DFT results

r2SCAN+rVV10 gives YBi2SbTe6 (space group Pm) a formation energy of -0.57 eV per atom.
r2SCAN gives Ta₃C (space group P2₁/m, monoclinic) a formation energy of -0.50 eV per atom.
r2SCAN+rVV10 gives MnTa7Nb8S8 (space group P4mm) a formation energy of -0.75 eV per atom.
r2SCAN gives NiLa₂Ba₂As₄ (space group Pm, monoclinic) a formation energy of -1.32 eV per atom.